First-principles data

[transition-state theory on r2SCAN+rVV10] a-SiO₂ with a surface OH coverage of 4.1 per nm², reaction C2H5O* + H2O → EtOH + OH* at a full inhibitor layer of ethanol (bound by EtOH + OH* → C2H5O* + H2O; 3.4 per nm²), 1.45 nm² surface unit cell, gas-phase pressure of 10 Pa (remark: this method missed its lab check on layers' densities and losses; a lower path may exist; one patch of a glass that a learned potential made; the slab has a lower form): Arrhenius activation energy for reaction from the adsorbed state (250 °C) = 1.48 eV, log10(ν / s⁻¹) of the reaction out of the adsorbed state at 250 °C = 12.8, log10(k/s⁻¹) from the adsorbed state at 250 °C = -1.5, log10 of the reverse rate constant in s⁻¹ at 250 °C = -0.9, log10 of the reactive sticking coefficient at 250 °C = -13.1